DFT results

compound; case; method; remark; formation energy at the most stable site in charge state +2 [eV]; formation energy at the most stable site in charge state 0 [eV]
an O vacancy in amorphous InGaZnO4; 168-atom sample no. 1, Fermi level at the conduction band minimum, against ½O2; DD-PBE0; "a learned potential made the glass; not checked against measurements"; 2.89; 2.35